Simulation summary

Within DFT (PBEsol), Rh5Nb in Cmmm, #65 is found to have an elastic Debye temperature of 496.6 K.
Within DFT (PBEsol), MoZr2HfN4 in Pmmm, #47 is found to have an elastic Debye temperature of 519.1 K.
VTaHfSi6 in P2, #3 was studied in DFT (PBEsol), where its elastic Debye temperature equals 577.2 K.
PoAlGaSe4 in I-4 was studied in DFT (PBEsol), where its elastic Debye temperature equals 209.4 K.